Computed values

* Nb1 Te4 W1, atomically thin sheet: DFT (r2SCAN) (remark: doubtful: it includes the strain energy of another functional's geometry) formation energy -0.3 eV atom⁻¹
* Al1 N1 (F4̄3m): DFT (PBE) formation energy -1.4 eV atom⁻¹; vs expt.: Al1 N1 (P63mc): formation enthalpy = -76.1 kcal/mol (298 K, dissociation pressure)